RPBE//r²SCAN+rVV10 predicts that a neutral Bi atom on Si's site in clean Si(001)-2×1, strained by +3.0% in its plane (2.51 nm² cell) (remark: r2SCAN+rVV10 missed its lab check; a bare dimer is flat rather than buckled in some state; on this stretched face a flat dimer may be lower; the reference has a trapped carrier, so it depends on that one's depth) has a segregation energy from the ninth atomic layer to the second atomic layer (negative if favourable) of -0.66 eV, a segregation energy from the ninth atomic layer to the third atomic layer (between the dimer rows) (negative if favourable) of -0.52 eV, a segregation energy from the ninth atomic layer to the fourth atomic layer (between the dimer rows) (negative if favourable) of -0.45 eV and a segregation energy from the ninth atomic layer to the sixth atomic layer (negative if favourable) of -0.13 eV.
rev-vdW-DF2//r²SCAN+rVV10 gives a neutral As atom on Si's site in clean Si(001)-2×1, with its top layer of Ge (2.36 nm² cell) (remark: r2SCAN+rVV10 missed its lab check; may include the trapping of the dopant's carrier; the reference's carrier lies at the surface, so it depends on that one's depth) a segregation energy from the ninth atomic layer to the second atomic layer (negative if favourable) of -0.52 eV.
HSE06-D3(BJ)//r²SCAN+rVV10 gives a neutral N atom on Si's site in clean dimer-reconstructed Si(001)-2×1, four dimers per supercell (1.18 nm² cell) (remark: r2SCAN+rVV10 missed its lab check; includes a rearrangement of the surface; the dopant has lost some of that site's bonds) a segregation energy from the ninth atomic layer to the second atomic layer (negative if favourable) of -1.07 eV.